MS0 run on MgSnF₆ (#225) finished: cell volume per atom = 15.3 Å³/atom
hybrid DFT (HSE06) run on ZrWNb2 (Fm-3m) finished: calculated electronic band gap = 0.00 eV
hybrid DFT (HSE06) run on MnAlSi (I4mm) finished: E_f = 0.07 eV per atom
DFT-PBEsol run on Al₂BP₂As (#119) finished: calculated direct band gap = 0.687 eV
DFT (r2SCAN) run on Mg₄PdSn (#97), lattice parameters set to Mg₄PdAl values finished: average nearest-neighbor distance = 2.769 angstrom, average nearest-neighbor distance at the 10-coordinate Sn site = 2.804 angstrom
DFT-PBEsol run on Hf₃Ge₃N₈ (#166), -1.5% isotropic strain within the (112̄0) plane finished: strain energy per atom = 6.153 meV/atom, average in-plane normal stress (+ tensile, − compressive) = -5.619 GPa
r2SCAN+rVV10 run on PbHgSeTe (P-6m2), on the lattice of SnHgSeTe (remark: without LO-TO splitting) finished: highest-frequency Γ mode without LO–TO splitting = 163 cm-1
optB86b-vdW run on Zr₂Co₂NiPd (#12) (remark: doubtful: it includes the strain energy of another functional's geometry) finished: E_f = -0.39 eV per atom